First-principles data

| Compound | Symmetry | Case | Theory | Remark | Result |
|---|---|---|---|---|---|
| HfZrTi2Si8 | Cm | Nb substituting for Ti, 1 in 4 | r²SCAN+SOC | doubtful: it includes the strain energy of another functional's geometry | substitution energy E_sub 0.5 eV |
| SnGe2Si3C6 | P-62m, No. 189 | - | rVV10 | doubtful: the cell and its end members may not have kept one structure | energy of mixing ΔE_mix (reference states: GeSiC2 and SnSiC2, both in space group P-6m2) -27.76 meV/atom |